Computed values

AlHCl₂ adsorbed on θ-CuAl₂(001) with Al termination
functional: RPBE//rev-vdW-DF2
remark: the same calculation in rev-vdW-DF2 missed its lab check on binding energies
harmonic Gibbs free energy of adsorption at 10 Pa and 200 °C: 0.12 eV
harmonic Gibbs free energy of adsorption at 10 Pa and 300 °C: 0.37 eV
harmonic Gibbs free energy of adsorption at 10 Pa and 400 °C: 0.62 eV